Computed values

Formula & Symmetry & Case & Method & Remark & Result \\
\hline
Mg$_{2}$Si & Fm$\bar{3}$m, No. 225 & +2.4% uniaxial strain along [111], other dimensions held & DFT-PBEsol & - & strain energy E$_{s}$ 3.935 meV per atom; stress along the uniaxial loading direction (positive for tension) 2.625 GPa \\
hexagonal La$_{2}$O$_{2}$S & - & -3% uniaxial strain along [1-100] & DFT-r2SCAN & - & strain energy E$_{s}$ 7.115 meV per atom; stress along the uniaxial loading direction (positive for tension) -3.654 GPa \\
Ag$_{2}$CuAu$_{9}$ & C2/m, No. 12 & +0.75% biaxial strain in the (100) plane & EAM (force field) & - & strain energy E$_{s}$ 1.160 meV per atom; ⟨σ$_{∥}$⟩ (tension positive) 1.485 GPa \\
CaCo$_{5}$ & P6/mmm, No. 191 & +2.4% shear strain between [11-20] and [1-100] & SevenNet-l3i5 (machine-learned potential) & - & strain energy E$_{s}$ 0.662 meV per atom; σ$_{shear}$ 0.649 GPa \\
CsIn$_{3}$ & I$\bar{4}$m2, No. 119 & -1.5% uniaxial strain along [001], other dimensions held & DFT-PBEsol & - & strain energy E$_{s}$ 1.973 meV per atom; stress along the uniaxial loading direction (positive for tension) -0.935 GPa \\
wurtzite BeO & P63mc & +3.6% shear strain between [11-20] and [1-100] & DFT-PBEsol & - & strain energy E$_{s}$ 4.326 meV per atom; σ$_{shear}$ 5.629 GPa \\
ε1-Cu$_{3}$Ge & - & -1% uniaxial strain along [100] & PET-MAD-S 1.6 (machine-learned potential) & - & strain energy E$_{s}$ 0.553 meV per atom; stress along the uniaxial loading direction (positive for tension) -1.429 GPa \\
Ge$_{7}$Si & P$\bar{4}$m2, No. 115 & -2.4% biaxial strain in the (001) plane & GFN1-xTB (tight binding) & - & strain energy E$_{s}$ 9.453 meV per atom; ⟨σ$_{∥}$⟩ (tension positive) -2.566 GPa \\
layered LiNbO$_{2}$ & - & -3.6% uniaxial strain along [11-20], other dimensions held & SevenNet-0 (machine-learned potential) & - & strain energy E$_{s}$ 11.53 meV per atom; stress along the uniaxial loading direction (positive for tension) -10.69 GPa \\
CuSn$_{2}$As$_{3}$ & Cc, No. 9 & +1.5% shear strain between [100] and [010] & DFT-r2SCAN & - & strain energy E$_{s}$ 0.635 meV per atom; σ$_{shear}$ 0.528 GPa \\
36H-SiC & - & +3% uniaxial strain along [0001] & r2SCAN+D4 & - & strain energy E$_{s}$ 15.79 meV per atom; stress along the uniaxial loading direction (positive for tension) 16.10 GPa \\
TiSb3P & Pm & +3% uniaxial strain along [010], other dimensions held & DFT (LDA) & doubtful & strain energy E$_{s}$ 6.974 meV per atom \\
RuCu$_{3}$Al$_{8}$ & C222, No. 21 & +2.4% biaxial strain in the (010) plane & DFT-r2SCAN & doubtful & strain energy E$_{s}$ 7.248 meV per atom \\
HfFe$_{5}$ & F$\bar{4}$3m, No. 216 & +1% biaxial strain in the (001) plane & DFT (LDA) & - & strain energy E$_{s}$ 2.116 meV per atom; ⟨σ$_{∥}$⟩ (tension positive) 2.976 GPa \\
In$_{8}$Al$_{2}$P$_{8}$BiSb & Pm, No. 6 & -1% biaxial strain in the (010) plane & PET-OMat-S (machine-learned potential) & - & strain energy E$_{s}$ 1.795 meV per atom; ⟨σ$_{∥}$⟩ (tension positive) -1.088 GPa \\
NbAu$_{2}$ & P6/mmm, No. 191 & -4.5% biaxial strain in the (11-20) plane & PET-MAD-S 1.6 (machine-learned potential) & - & strain energy E$_{s}$ 75.60 meV per atom; ⟨σ$_{∥}$⟩ (tension positive) -18.27 GPa \\